DFT results

Task: estimate the HISS result for TiCoAl5 (P4/mmm, No. 123) (remark: without LO-TO splitting).
Answer: highest Γ-point phonon frequency 395 1/cm

Q: What does GGA-PBEsol give for RbLiSnCl6 (P312, No. 149) (remark: without LO-TO splitting)?
A: The highest Γ-point phonon frequency is 317 1/cm.

Task: estimate the GGA-PBEsol result for Cu2Si (P-62m, No. 189) (remark: without LO-TO splitting).
Answer: highest Γ-point phonon frequency 336 1/cm

Task: estimate the GGA-PBEsol result for NbVMo (P3m1, No. 156) (remark: without LO-TO splitting).
Answer: highest Γ-point phonon frequency 227 1/cm

Task: estimate the GGA-PBEsol result for Sr2NiCuSb2 (P-6m2, No. 187) ((0001)-plane biaxial strain: -2.4%) (remark: without LO-TO splitting).
Answer: highest Γ-point phonon frequency 248 1/cm

Q: What does r²SCAN give for LaCu2BiO2Se2 (P4mm, No. 99) (remark: without LO-TO splitting)?
A: The highest Γ-point phonon frequency is 430 1/cm.

Q: What does GGA-PBEsol give for Zr2RuSi2 (Immm, No. 71) (+1% axial strain in the [001] direction) (remark: without LO-TO splitting)?
A: The highest Γ-point phonon frequency is 448 1/cm.

Q: What does r²SCAN give for TaIrSi (F-43m, No. 216) (remark: without LO-TO splitting)?
A: The highest Γ-point phonon frequency is 288 1/cm.